Computed values

When cubic Laves phase Be$_2$Ta (at 6 GPa) is calculated with DFT-r2SCAN, the lowest Γ-point phonon frequency excluding acoustic modes (imaginary reported as negative) is 186.9 1/cm.

When TiAl$_3$N$_4$ (Pm$\bar{3}$m, #221) is calculated with DFT-PBE, the enthalpy of formation is -1.19 eV atom⁻¹.

When SiSI$_2$ (C2/m, #12) (uniaxial strain ∥ [010]: +3%, transverse dimensions constant) is calculated with DFT-PBE, the density of electronic states g(E) within roughly 0.2 eV on either side of the Fermi level is 0.502 states/eV per atom.

When Tl2Te5 (I4/m) is calculated with PET-OMat-S (machine-learned potential), the lowest Γ-point phonon frequency excluding acoustic modes (imaginary reported as negative) is 20.06 1/cm.

We ran revPBE on VPd3Ni2SiGe2 (Pm) (+2.4% biaxial strain in the (001) plane) and found that its density of electronic states g(E) within roughly 0.2 eV on either side of the Fermi level is 0.617 states/eV per atom, its spin polarization near the Fermi level is -11.15 % and its max. atomic spin moment m$_s$ is 1.354 Bohr magnetons.

We ran PET-MAD-S 1.6 (machine-learned potential) on TaAl (R$\bar{3}$m, #166) and found that its atomic volume is 17.0 Å³/atom.

When YFe$_4$Al$_8$ (I4/mmm, #139) is calculated with DFT-PBEsol, the density of electronic states g(E) within roughly 0.4 eV on either side of the Fermi level is 0.571 states/eV per atom, the spin polarization near the Fermi level is -27.32 % and the max. atomic spin moment m$_s$ is 1.373 Bohr magnetons.

We ran PBE+D4 on In2NP (P-6m2) (remark: doubtful: it includes the strain energy of another functional's geometry) and found that its enthalpy of formation is 0.68 eV atom⁻¹.

We ran PET-OMat-S (machine-learned potential) on Na$_2$NiAs$_2$ (Cmcm, #63) and found that its bulk elastic modulus is 31 GPa.

When Ta$_2$MoS$_8$ (Cmmm, #65) is calculated with PET-OMAD-S (machine-learned potential), the atomic volume is 24.7 Å³/atom.

When Sr$_2$TiSnO$_6$ (I4/m, #87) (ε$_{biax}$ = +1.2% in the (001) plane) is calculated with optB88-vdW, the electron band mass is 0.51 m_0.

When Mg$_2$SSe (P$\bar{4}$m2, #115) (ε$_{biax}$ = +1.2% in the (001) plane) is calculated with DFT (LDA), the atomic volume is 23.6 Å³/atom.

We ran PBE+U on Ca$_4$MnV$_3$O$_{13}$ (R3m, #160) and found that its max. atomic spin moment m$_s$ is 3.590 Bohr magnetons.

We ran DFT-PBEsol on Ag$_2$SrTa$_2$Te$_7$ (I4/mmm, #139) and found that its theoretical density is 7.352 g/cc, its ⟨d$_{NN}$⟩ is 2.820 Å, its cell parameter a is 5.472 Å, its unit-cell parameter c is 23.51 Å and its ⟨d⟩ from the Ag site to its 6 NNs is 2.866 Å.

We ran DFT-PBEsol on Ge$_3$C (P$\bar{4}$m2, #115) and found that its enthalpy of formation is 0.49 eV atom⁻¹.

We ran DFT-PBE on ScBN$_2$ (P3m1, #156) (constrained to the AlBN$_2$ lattice) and found that its ⟨d$_{NN}$⟩ is 1.643 Å and its ⟨d⟩ from the Sc site to its 4 NNs is 1.895 Å.

We ran MACE-MPA-0+D3(BJ) (machine-learned potential) on β-InSe (ε$_{biax}$ = +0.5% in the (0001) plane) and found that its lowest Γ-point phonon frequency excluding acoustic modes (imaginary reported as negative) is 16.57 1/cm.

When TiRuIrAl (P4mm, #99) (uniaxial strain ε = -1.5% along [001]) is calculated with DFT-PBEsol, the ΔE vs. the undeformed cell is 3.829 meV/atom and the uniaxial stress (tension positive) is -5.570 GPa.

When Sn$_5$MgO$_6$ (Pm, #6) is calculated with PBE+D3(BJ), the hole effective mass (harmonic mean over directions) is 0.995 m_0.

We ran rVV10 on PbSiCTe (R3m) (at 1 GPa) and found that its atomic volume is 26.4 Å³/atom.

When VMnNiGa (P-43m) is calculated with DFT-PBE, the atomic volume is 12.1 Å³/atom.

When ZrW$_2$TiSi$_4$ (Pm, #6) (ε$_{biax}$ = +1.5% in the (001) plane) is calculated with DFT-PBE, the largest W–ligand distance in the first coordination shell is 2.701 Å and the out-of-plane strain ε$_⊥$ for the (001) orientation is -1.457 %.

When MgZnO$_2$ (P3m1, #156) (ε$_{biax}$ = -2% in the (10$\bar{1}$0) plane) is calculated with PET-OMAD-S+D3(BJ) (machine-learned potential), the ΔE vs. the undeformed cell is 4.488 meV/atom and the mean in-plane stress σ$_∥$ (positive = tensile) is -3.059 GPa.

When Ru2Co4NiPt (P2/m) (-3% biaxial strain in the (010) plane) is calculated with DFT-PBE, the cell parameter a is 4.328 Å, the cell parameter along the b axis is 2.670 Å, the unit-cell parameter c is 8.393 Å, the theoretical density is 12.00 g/cc, the ⟨d$_{NN}$⟩ is 2.483 Å and the shortest Pt–neighbor distance in the first coordination shell is 2.543 Å.